Simulation summary

[DFT-PBEsol] rhombohedral ordered In₀.₈Al₀.₂P in R3m: V/N = 24.4 Å3/atom
[DFT (r2SCAN)] trigonal CoAgAl(112̄0) in P3m1, slab thickness = 5.6 Å: mean density of states in a window of roughly ±0.2 eV centred on E_F = 0.415 states/eV per atom, spin polarization around the Fermi energy = -29.24 %, maximum local spin moment = 1.799 Bohr magnetons
[MACE-MPA-0 (machine-learned potential)] NiSi2 in Fm-3m: formation energy = -0.35 eV atom⁻¹ [lab value: formation enthalpy -94.5 kJ/mol (298 K)]
[revPBE] trigonal TaMo₇N₈ in P3m1, neutral molybdenum vacancy (site 3 of 3), 32-site supercell, all Δμ = 0 relative to the elemental phases (remark: doubtful: it includes the strain energy of another functional's geometry): ΔE_f = 0.65 eV